Si (Fd-3m), Si PKA, primary knock-on atom with 4 bonds to Si, directed along [0.03 -1 0.37], 43° from head-on with a bonded neighbor, aimed 1.2 Å wide of the Si atom 4.3 Å ahead, 144-atom system at 0 K; r²SCAN molecular dynamics (remark: not checked against measurements; may be too low, as the damage wasn't relaxed; from the kinematics of one head-on collision with a free atom); minimum Xe ion energy to give the threshold recoil (for any lasting damage) 25.8 eV; minimum electron energy to give the threshold recoil (for any lasting damage) 165 keV